DFT results

- α-cristobalite SiO2(101) with 4.9 single silanols per nm², C atom (in C6H19HfInN3O2; bonded to 3 H and N; 4.9 Å above the adsorbate-free surface's top heavy atom; one of 5 alike) of the adsorbed product of the step In-O-H* + Hf(NMe2)4 → In-O-Hf(NMe2)3* + HNMe2 (earlier: InMe3 binds at O-H and loses Me as CH4, then H2O replaces the grafted group's Me with OH, releasing CH4 (twice)), coverage 0.61 per nm²: PBEsol ΔSCF on r²SCAN+rVV10 geometries (remark: its lab check passed, but had no case like this; the product may have lower forms) C 1s core ionization energy (relative to the vacuum level of the surface with no adsorbate, calibrated using one experimental peak) 291.77 eV
- interfacial Pt at coincident Mo(001)/TiN(001), 0.79 nm² of interface per solute atom, surface cell ratio 8:9, relative rotation 45°, residual TiN strain -0.7% / -0.7%: PBEsol (remark: the same calculation in r2SCAN missed its lab check; an idealized interface, with no sites tried inside the TiN) change in Griffith work of interfacial separation per solute atom (Rice-Wang, negative if embrittling), solute on the TiN fracture surface 4.50 eV